amorphous SiO2 with 4.1 OH per 100 Å² of surface, reaction O-H* + Ru(EtCp)(NC4H4) → O-Ru(NC4H4)* + EtCpH (Ru(EtCp)(NC4H4) = (ethylcyclopentadienyl)(pyrrolyl)ruthenium), 1.45 nm² cell | rev-vdW-DF2//r2SCAN+rVV10 (remark: r2SCAN+rVV10 missed its lab check on barriers; a lower path may exist; one patch of a glass that a learned potential made; the reference surface relaxed to a lower form; the slab has a lower form) | TS energy relative to separated reactants: 0.40 eV